crystal  symmetry  system  theory  ionization potential [eV]  measured
rutile MgF2  No. 136  (110) slab, 9.8 Å thick layer  r²SCAN+D4  9.2  -
AlSb  -  (110) slab, 10.8 Å thick layer  HSE06  5.3  ionisation energy = 5.15 eV (single crystal, (110) face, photoelectric threshold)